Simulation summary

We ran r2SCAN on Nb2O12SSi2 in Cc and found that its incompressibility is 75 GPa. When ScIrPtGa in Pmmm is calculated with r2SCAN, the incompressibility is 191 GPa. When Al4Mg3 in R-3m is calculated with r2SCAN, the incompressibility is 50 GPa. When Sr2MgZn2Sn2(PO4)4 in P1 is calculated with r2SCAN, the incompressibility is 47 GPa. We ran r2SCAN on Sc4BBi2 in I4/mmm and found that its incompressibility is 69 GPa. We ran r2SCAN on In7Mg4Sn in P-1 and found that its incompressibility is 46 GPa. When HfLaO6Sb in P312 is calculated with r2SCAN, the incompressibility is 139 GPa. We ran r2SCAN on Ta3Mn2 in P4/mmm and found that its incompressibility is 241 GPa. When As2Zn in I4_122 is calculated with r2SCAN, the incompressibility is 54 GPa. Experimentally, As2Zn (P21/c) has a bulk modulus of 56 GPa. We ran r2SCAN on MgRh3Y2 in P-3m1 and found that its incompressibility is 118 GPa. We ran r2SCAN on Co3CrP4 in Pm and found that its incompressibility is 173 GPa. We ran r2SCAN on AgBa2IrO6 in Fm-3m and found that its incompressibility is 104 GPa. When Ge3Y2 in Immm is calculated with r2SCAN, the incompressibility is 80 GPa. We ran r2SCAN+rVV10 on C7H6BFO2 in P-1 and found that its incompressibility is 12 GPa. We ran r2SCAN on AlCuMgPt in F-43m and found that its incompressibility is 138 GPa. When naldrettite (Pd2Sb) is calculated with r2SCAN, the incompressibility is 138 GPa. We ran r2SCAN on IrLaPtSi2 in P4/nmm and found that its incompressibility is 166 GPa. We ran r2SCAN on V5Ga3 in I-4m2 and found that its incompressibility is 171 GPa. We ran r2SCAN on In4Ir3 in R-3m and found that its incompressibility is 159 GPa. When CoNi in C2 is calculated with r2SCAN, the incompressibility is 223 GPa. When AlFeIrRu in F-43m is calculated with r2SCAN, the incompressibility is 246 GPa. We ran r2SCAN on Ag3La3Zn8 in Immm and found that its incompressibility is 74 GPa. When BaHfAu2Ga2 in P-6m2 is calculated with r2SCAN, the incompressibility is 82 GPa. When Mo2N in Pbcn is calculated with r2SCAN, the incompressibility is 308 GPa. As measured, Mo2N (phase not stated) has a bulk modulus of 301 GPa.